Computed values

orthorhombic Ti₃GaB (space group #63) | PET-OMAD-S (machine-learned potential) | polycrystalline shear modulus in the Voigt-Reuss-Hill approximation: 76.83 GPa | E_Hill: 191.6 GPa | maximum zone-centre phonon frequency ω_max of the modelled cell: 620.6 cm⁻¹ | Poisson's ratio (Voigt–Reuss–Hill average): 0.247 | longitudinal sound velocity vl (polycrystalline): 6.668 km s⁻¹ | shear sound speed (polycrystalline): 3.864 km s⁻¹
BaPtInSn2 (space group Imm2), +0.8% biaxial strain in the (001) plane | HSE06 | volume: 27.2 Å^3/atom
tetragonal CsZn₄BiAs₂ (space group #123) | HISS (remark: without LO-TO splitting) | highest Γ-point phonon frequency: 224 cm⁻¹
BaSrIn4S4Se4 (space group C222), at 4 GPa | r²SCAN | volume: 26.4 Å^3/atom
trigonal NbPt₂S₂Se₄ (space group #156) | rVV10 (remark: without LO-TO splitting) | highest Γ-point phonon frequency: 318 cm⁻¹
EuLaPd2Sb2 (space group P-3m1) | r²SCAN | bulk modulus B: 73 GPa
LaInF6 (space group Fm-3m), +2% biaxial strain in the (001) plane | PBEsol | min. optical phonon freq. at Γ (imag. as negative): 54.27 cm⁻¹ | relative permittivity εr (electronic contribution, averaged over directions): 2.070 | n∞ (orientational average): 1.439 | signed birefringence (nε − nω): -0.002
hexagonal Nb₃In (space group #194) | mBEEF | N(E) within ~0.2 eV of EF: 1.175 states/eV per atom
orthorhombic MgHfO₃ (space group #63) | PBEsol | relative permittivity εr (electronic contribution, averaged over directions): 4.371 | n∞ (orientational average): 2.091
hexagonal BaAgBi (space group #194) | WC | min. optical phonon freq. at Γ (imag. as negative): 13.23 cm⁻¹
cubic HgO₂ (space group #205), under 5 GPa | BEEF-vdW | min. optical phonon freq. at Γ (imag. as negative): 37.58 cm⁻¹
Rh2CdAu3Zn6 (space group I4mm) | HSE06 | theoretical energy gap: 0.00 eV
tetragonal Na₂AlF₅ (space group #123) | PET-MAD-S 1.6+D3(BJ) (machine-learned potential) | formation enthalpy: -3.42 eV/atom
rhombohedral Sc₂AlGaN₄ (space group #160) | PBEsol | Debye characteristic temperature from elastic data: 816.2 K
orthorhombic InAg₂Sb (space group #47) | r²SCAN (remark: doubtful: it relaxed to a cell whose proportions differ from the given one's by over 8%) | formation enthalpy: 0.14 eV/atom
cubic AgPdP (space group #216) | MACE-MPA-0 (machine-learned potential) | longitudinal sound velocity vl (polycrystalline): 3.993 km s⁻¹ | shear sound speed (polycrystalline): 1.653 km s⁻¹ | Debye characteristic temperature from elastic data: 215.8 K